{"formula": "orthorhombic La₃Cu(021)", "sg": "Cmcm, no. 63", "case": "terminated by La over LaCu", "xc": "r²SCAN", "out-of-plane displacement of outer lanthanum atoms (positive away from the slab centre) [Å]": -0.67}